Computed values

Q: What does r2SCAN, harmonic give for cubic Mg32Si15C (space group Im-3m) (element: C)?
A: The r2SCAN rms vibrational amplitude of C per Cartesian direction at 298 K is 0.107 Å.